Calculated properties

Calculations on Sm4RhTl [F-43m] with DFT (r2SCAN) (remark: 4f levels left out) yield a computed E_gap of 0.00 eV.